DFT results

| formula | symmetry | method | result |
|---|---|---|---|
| Li6ZnGa2 | R-3m | r²SCAN | elongation of the equilibrium shape 1; flatness of the equilibrium shape 1.11; share of the equilibrium shape on its main form of face 42 %; mean surface energy of the equilibrium shape 0.706 J/m²; formation energy of a 5 nm particle -0.157 eV per atom; sphericity of the equilibrium shape 0.96 |
| orthorhombic germanium(II) sulfide | - | r²SCAN+D4 | elongation of the equilibrium shape 1.21; flatness of the equilibrium shape 1.46; share of the equilibrium shape on its main form of face 32 %; mean surface energy of the equilibrium shape 0.32 J/m²; formation energy of a 5 nm particle -0.227 eV per atom; sphericity of the equilibrium shape 0.88 |
| tetragonal iridium germanide (Ir3Ge) | I4/mcm | r²SCAN | elongation of the equilibrium shape 1; flatness of the equilibrium shape 1.02; share of the equilibrium shape on its main form of face 49 %; mean surface energy of the equilibrium shape 2.237 J/m²; formation energy of a 5 nm particle 0.153 eV per atom; sphericity of the equilibrium shape 0.96 |
| orthorhombic Sc4PS2 | Cmcm | r²SCAN | elongation of the equilibrium shape 1.04; flatness of the equilibrium shape 1.034; share of the equilibrium shape on its main form of face 39 %; mean surface energy of the equilibrium shape 1.00 J/m²; formation energy of a 5 nm particle -1.537 eV per atom; sphericity of the equilibrium shape 0.90 |
| eulytite (bismuth orthosilicate) | - | r²SCAN+rVV10 | elongation of the equilibrium shape 1; flatness of the equilibrium shape 1; mean surface energy of the equilibrium shape 1.05 J/m²; formation energy of a 5 nm particle -2.111 eV per atom; sphericity of the equilibrium shape 0.948 |
| tetragonal W4Mo5 intermetallic | I4/mmm | r²SCAN | elongation of the equilibrium shape 1; flatness of the equilibrium shape 1; mean surface energy of the equilibrium shape 3.36 J/m²; formation energy of a 5 nm particle 0.417 eV per atom; sphericity of the equilibrium shape 0.96 |
| trigonal strontium bismuth oxide (SrBi2O6) | P-31m | r²SCAN+rVV10 | elongation of the equilibrium shape 1; flatness of the equilibrium shape 1.18; share of the equilibrium shape on its main form of face 57 %; mean surface energy of the equilibrium shape 0.95 J/m²; formation energy of a 5 nm particle -1.431 eV per atom; sphericity of the equilibrium shape 0.95 |
| ThCr2Si2-type LaCo2Si2 | I4/mmm | r²SCAN | elongation of the equilibrium shape 1; flatness of the equilibrium shape 1.38; mean surface energy of the equilibrium shape 1.511 J/m²; formation energy of a 5 nm particle -0.453 eV per atom |